{"formula": "Al₂BaRh₃", "sg": "P6/mmm, hexagonal", "case": "on the lattice of BaRh3Sn2", "xc": "PBEsol", "orientationally averaged unscreened plasma frequency [eV]": 4.588, "intraband plasma frequency ωp (E ∥ ab) [eV]": 3.190, "c-axis Drude plasma frequency [eV]": 6.541, "direction-averaged resistivity scaling figure of merit (ρ0λ) [10⁻¹⁶ Ω m²]": 14.36, "(ρλ)_ab [10⁻¹⁶ Ω m²]": 24.31, "product of resistivity and electron mean free path along the c direction [10⁻¹⁶ Ω m²]": 7.894}